polar orthorhombic (Pca21) ZrO2 with Lu on 18.8% of the cation sites and compensating vacancies on 4.69% of the O sites, stress-free, one quasi-random Zr26Lu6O61 cell, single domain, axis 1 the long one and 3 along the polarization as counted from fluorite by LDA (remark: not checked against measurements; the polar phase is strongly distorted) => piezoelectric tensor component e31 0.92 C/m², piezoelectric tensor component e32 -0.52 C/m², piezoelectric tensor component e15 0.29 C/m², piezoelectric tensor component e24 0.61 C/m²
As substituting for Si at the Σ3 (111)[1-10] symmetric tilt grain boundary in fluorite NiSi2, one solute atom per 0.88 nm² by RPBE (remark: not checked against measurements) => Rice-Wang embrittlement energy per solute atom, signed negative for embrittlers and positive for cohesion enhancers, solute at its lowest-energy site on either fracture surface -0.11 eV
Ta (Im3̄m), freestanding (110) thin film (t = 0.7 nm), 3 atomic planes, ordered array of 6.5 O adatoms per nm² on the upper surface, at 300 K, current flow in the [11̄1̄] direction by r2SCAN (remark: not checked against measurements) => ballistic Landauer conductance per width 8.20 G₀/nm, ballistic electrical conductance divided by cross-section area 0.906 ×10¹⁵ S/m², ballistic G/A as a fraction of the bulk value 0.531, CRTA conductivity divided by the bulk value at identical τ 0.314, ballistic conductance relative to the clean film along the same crystal direction 0.633
low-density non-crystalline InGaZnO₄ (mass density 5.53 g/cm³), In atom (neighbours O at 2.05, 2.07, 2.13, 2.13 and 2.17 Å; nearest metal Ga at 2.94 Å; 2.67 Å from the defect) at interstitial H (charge +1; as a hydroxyl; nearest metals In at 2.6 Å, In at 2.7 Å, Zn at 2.8 Å, Zn at 3.0 Å and In at 3.1 Å) by r2SCAN (remark: such values missed their lab check, which had only other elements; a learned potential made the glass) => ¹¹⁵In NQCC (C_Q) 221 MHz, EFG tensor asymmetry 0.29
bare (001) surface of monoclinic HfO₂, surface Hf atom (bonded to 4 O, and to 2 O of the adsorbate; 0.8 Å below the adsorbate-free surface's top heavy atom) beside reacted acetylacetone (enol) (split into C5H7O2 (on Hf) and H (on O)), adsorbate coverage of 0.95 per nm² by r2SCAN on r2SCAN+rVV10 geometries (remark: the surface is metastable, as it has a lower form; other products may be lower) => Hf Bader charge (ground state) 2.59 e, Bader charge of Hf with the core hole (hole charge included) 2.74 e
beta-Si₃N₄, iron interstitial defect, spin state with total moment 2 μB for defect charge 0 and 3 μB for defect charge -1, metastable form of the defect at charge 0 by HISS (remark: a lower electronic state was found; from an extrapolated curve; such barriers missed their lab check, and real ones can be far lower) => classical h⁺ capture barrier (CCD curve crossing, q_initial = -1) 1.98 eV
isolated neutral Ru–Xe atom pair, head-on impact, CM-frame energies, lowest electronic state obtained by scalar-relativistic ωB97M-V (remark: not checked against measurements) => minimum approach distance at an energy of 1000 eV 0.718 Å, minimum approach distance at an energy of 3000 eV 0.517 Å
periclase (MgO), niobium-on-magnesium substitution, neutral charge state, spin moment 3 μ_B, defect density 1×10²⁰ cm⁻³ by HSE06 (partly with r2SCAN force constants) + T-matrix and Boltzmann transport (remark: the same calculation in r2SCAN missed its lab check; leaves out scattering by the defect's spin or reorientation) => drop in κ_lat at T = 300 K 25 %, increase in inverse thermal conductivity at 300 K 6.0 m K/kW
one HF molecule on free-standing monolayer 1H-WS2 with two S vacancies, one in each face and as close as they can be by rev-vdW-DF2 on r2SCAN+rVV10 geometries (remark: r2SCAN+rVV10 missed its lab check on the few such cases measured; one such state, which may not be the lowest) => energy relative to the free gas (dissociated and chemisorbed) -0.63 eV
antipolar o-ZrO₂ (Pbca) with 6.25% Ni cation substitution compensated by 3.12% vacancies on the O sublattice, cell and ions relaxed to zero stress, single Zr₃₀Ni₂O₆₂ SQS cell by r2SCAN+rVV10 => effective coordination number of nickel 4.9, mean bond length at Ni sites 2.062 Å, effective coordination number of zirconium 6.7, mean bond length at Zr sites 2.141 Å, effective coordination number of oxygen 3.4, mean bond length at O sites 2.136 Å
tetragonal BaNi2As2 (I4/mmm), r2SCAN structure by HSE06 + Boltzmann transport with a constant mean free path (remark: the same calculation in r2SCAN missed its lab check; a component's sign depends on the scattering that is assumed; so anisotropic that a polycrystal's value can lie far from the mean) => ordinary R_H (B ∥ a, B → 0, 295 K) -0.750 ×10⁻¹⁰ m³/C, normal Hall coefficient at 295 K in a weak magnetic field parallel to c (negative for n-type conduction) 0.476 ×10⁻¹⁰ m³/C, low-field ordinary Hall constant at 295 K, averaged over field directions (positive if hole-like) -0.341 ×10⁻¹⁰ m³/C
bare W(110) surface, reaction [C2H5S]* + Hf(NMe2)4 → NMe2* + [C2H5S]Hf(NMe2)3 (Hf(NMe2)4 = tetrakis(dimethylamido)hafnium) at a full inhibitor layer of ethanethiol (bound by EtSH → C2H5S* + ½ H2; 6.1 per nm²), less one molecule per cell,, 1.48 nm² surface unit cell, gas-phase pressure of 10 Pa by transition-state theory on rev-vdW-DF2//r2SCAN+rVV10 (remark: not checked against measurements; from a constrained structure, not a true saddle; with estimated vibrations) => log10 of the forward rate constant from the adsorbed state (s⁻¹) at 250 °C -9.5
gas-phase protolytic ligand exchange between MoCl₅ and HN(CH₃)₂ forming Mo(N(CH₃)₂)Cl₄ and HCl by ωB97X-D3(BJ) => reaction entropy ΔS_r (298 K, 1 bar) -11.5 J/(mol K), reaction zero-point energy change ΔE_ZPE -13.2 kJ/mol
amorphous indium gallium zinc oxide with an atomic ratio of In:Ga:Zn = 1:3:2, Ga atom (bonded to 4 O; to 6 O without the defect; 2.20 Å from the defect) at an O vacancy holding one H (charge +1; as H on metal; the missing O was bonded to 2 In, 1 Ga and 1 Zn; nearest metals In at 2.1 Å, In at 2.2 Å, Ga at 2.2 Å, Zn at 2.6 Å and Zn at 3.6 Å) by LAK on r2SCAN geometries (remark: such values missed their lab check; a learned potential made the glass) => ⁷¹Ga QCC (C_Q) 27.7 MHz
HfO₂/SiO₂/Si₀.₇₅Ge₀.₂₅(001) (channel strained to Si), interstitial H (charge -1; 7.5 Å into the Si0.75Ge0.25 from the Si0.75Ge0.25/SiO2 interface at the channel's lower face; nearest its centre are H at 0.0 Å, Si at 1.6 Å and Ge at 2.4 Å) in a stack by PBEsol on HSE06 geometries (remark: atoms' shifts narrowly missed their lab check; one small model of the interface; the alloy is an ordered stand-in) => defect-induced Si 2p XPS binding energy shift in the initial-state approximation for the one atom of the higher-valued of 2 types located 4.5 Å from the center of the defect -0.15 eV
gas-phase dissociative electron attachment e⁻ + SiMe3(OH) → SiMe3⁻ + OH by r2SCAN-D4//ωB97X-D3(BJ) (remark: not checked against measurements) => 0 K thermochemical limit for the reaction 4.67 eV
zinc-blende GeSi, phosphorus interstitial defect by HSE06 => r_min(P–Si), charge state q = +1 2.32 Å, r_min(P–Si), charge state q = 0 2.18 Å, r_min(P–Si), charge state q = -1 2.12 Å
reaction of SiF₃-NHSiH₃ (Si3N4 cluster model) with two HF in water to break the Si–N bond, with 3 extra water molecules treated explicitly, 1 mol L⁻¹ preassembled etchant, via an associative pathway by ωB97M-V/SMD//B3LYP-D4 (remark: this method missed its lab check; rough, as its top isn't a saddle; ωB97M-V's Si-N barriers are far below those from measured etch rates) => ΔG‡ component at 25 °C from the electronic energy in vacuum 100.2 kJ/mol, implicit solvation term in ΔG‡ (25 °C) -37.6 kJ/mol, zero-point correction to the Gibbs free energy barrier at 25 °C -14.5 kJ/mol, thermal enthalpy contribution to the Gibbs free energy of activation at 25 °C 3.8 kJ/mol, −TΔS‡ at 25 °C -9.2 kJ/mol
gas-phase ion-pair formation e⁻ + MoMe(CO) → MoMe⁻ + CO⁺ + e⁻ by B2GP-PLYP-D3(BJ)//ωB97X-D3(BJ) (remark: not checked against measurements; spin-contaminated) => 0 K thermochemical limit for the reaction 14.56 eV
heavily doped Si (Fd-3m) with Sb substituting for 0.463% of the host atoms (2.3×10²⁰ cm⁻³), non-SOC calculation, ordered array of neutral impurities, host at its undoped r2SCAN lattice constants by TASK on r2SCAN geometries (remark: the same calculation in HSE06 missed its lab check) => optical effective mass m*_opt from rigidly filling the undoped host's conduction band with as many electrons 0.294 mₑ, unscreened ħω_p (undoped host, rigid bands, same electron concentration) 1.04 eV
(001) silicon with HfO₂ over an interlayer of SiO₂, model's 13 Si atoms bonded to four O in the amorphous SiO2 on the channel's upper face in a stack by PBEsol on HSE06 geometries (remark: atoms' shifts narrowly missed their lab check; one small model of the interface; the frozen core made Si's shifts 12% too large in test molecules; includes this model's interface dipole) => mean initial-state ΔBE(Si 2p) relative to the Si interior average 1.41 eV, min. initial-state Si 2p CLS (vs. Si interior average) 0.97 eV, highest initial-state Si 2p XPS chemical shift from the mean peak position inside the silicon 1.82 eV
hydroxylated monoclinic ZrO2(-111), with 4.5 bridging OH per nm², reaction [C4H8O]H* + Hf(NMe2)4 → [C4H8O]Hf(NMe2)3* + HNMe2 (Hf(NMe2)4 = tetrakis(dimethylamido)hafnium) at a full inhibitor layer of butanal (bound by butanal + H* → C4H9O*; 3.0 per nm²), 1.33 nm² cell, gas at 10 Pa by transition-state theory on HSE06-D3(BJ)//r2SCAN+rVV10 (remark: not checked against measurements; from a constrained structure, not a true saddle; the top may be a constrained point on the way into the layer; with estimated vibrations) => log₁₀ of the net reaction rate per surface site (s⁻¹) at 150 °C, side reactions ignored -7.7, log₁₀ of the net reaction rate per surface site (s⁻¹) at 250 °C, side reactions ignored -7.6, log₁₀ of the net reaction rate per surface site (s⁻¹) at 350 °C, side reactions ignored -7.6
gas-phase dissociative electron attachment e⁻ + SiI(OMe)2 → Si(OMe)2 + I⁻ by PBE0-D3(BJ)//ωB97X-D3(BJ) (remark: not checked against measurements) => 0 K thermochemical limit for the reaction -1.43 eV
gaseous Si(NMe2)3(OiPr)⁺, doublet, cation of: tris(dimethylamino)(isopropoxy)silane by ωB97X-D3(BJ) => length of the shortest bond between central Si and ligand N 1.676 Å, longest Si(center)–N(ligand) distance 1.771 Å, d(Si–O) 1.610 Å, smallest ∠(N–Si–N) 96 degrees, maximum N-Si-N angle 112 degrees, smallest angle between Si–N and Si–O bonds at the same Si atom 104 degrees